Simulation summary

Within vdW-DF-cx, a neutral vacancy in rhombohedral graphite (C) (R-3m) (in-plane strain: -0.75% biaxial, plane: (0001), cell size: 32 atoms, μi = μi(pure element)) (remark: doubtful: it includes the strain energy of another functional's geometry) is found to have a ΔEf of 7.8 eV. Measurements on C (graphite, P63/mmc) find a vacancy formation energy of 7 eV.